DFT results

* the reaction CH3NH* → CH2NH* + H* on Ru(10-11): rev-vdW-DF2 (remark: this method missed its lab check) activation barrier from the adsorbed reactant 0.53 eV
* the reaction Cu(iPr-amd)* → Cu* + iPr-amd* on Cu(111), iPr-amd: N,N'-diisopropylacetamidinate: r2SCAN+rVV10//rev-vdW-DF2 (remark: the same calculation in rev-vdW-DF2 missed its lab check) activation barrier from the adsorbed reactant 0.37 eV, energy of the transition state relative to the gas-phase reactant -3.20 eV
* *W(OH)F4 → *WOF4 + *H on t-WSi2(112) (tetragonal phase, Si-terminated): rev-vdW-DF2 (remark: this method missed its lab check) activation barrier from the adsorbed reactant 1.42 eV
* AlCl3* → AlCl2* + Cl* on the Al-terminated Al3Ta(110) surface: optB88-vdW//rev-vdW-DF2 (remark: the same calculation in rev-vdW-DF2 missed its lab check) activation barrier from the adsorbed reactant 0.54 eV, energy of the transition state relative to the gas-phase reactant -1.77 eV
* conversion of adsorbed Cp to adsorbed CHCHCHCHCH on Mo(110): rev-vdW-DF2 (remark: this method missed its lab check) activation barrier from the adsorbed reactant 0.63 eV
* the reaction BHOC(CH3)(CHC(CH3)(O))* → BOC(CH3)(CHC(CH3)(O))* + H* on Rh(111): RPBE//rev-vdW-DF2 activation barrier from the adsorbed reactant 0.01 eV
* the reaction CH2* → CH* + H* on Si-terminated PtSi(011) (axes b < a < c): r2SCAN+rVV10//rev-vdW-DF2 (remark: the same calculation in rev-vdW-DF2 missed its lab check) activation barrier from the adsorbed reactant 1.89 eV
* CHNH2* → CNH2* + H* on Al/Co-terminated CoAl(110): optB88-vdW//rev-vdW-DF2 (remark: the same calculation in rev-vdW-DF2 missed its lab check; the saddle is mainly another motion than the bond's breaking) activation barrier from the adsorbed reactant 0.19 eV
* elementary step Si3H8* + * → SiH3SiHSiH3* + H* on C54-TiSi2(111) with Si termination: optB88-vdW//rev-vdW-DF2 (remark: the same calculation in rev-vdW-DF2 missed its lab check; it probably has a faster way to split) activation barrier from the adsorbed reactant 0.00 eV, energy of the transition state relative to the gas-phase reactant -0.71 eV
* the reaction CH2NH* → CHNH* + H* on Mo/Si-terminated tetragonal MoSi2(110): rev-vdW-DF2 (remark: this method missed its lab check) activation barrier from the adsorbed reactant 0.62 eV, energy of the transition state relative to the gas-phase reactant -1.54 eV
* Al(C2H5)I2* → AlI2* + C2H5* on Al-terminated θ-CuAl2(001): rev-vdW-DF2 (remark: this method missed its lab check) activation barrier from the adsorbed reactant 0.68 eV, energy of the transition state relative to the gas-phase reactant -1.32 eV
* dissociation of adsorbed CH3CHC(O)CHCCC into adsorbed CH2CHC(O)CHCCC and H on Ir(211): RPBE//rev-vdW-DF2 activation barrier from the adsorbed reactant 0.75 eV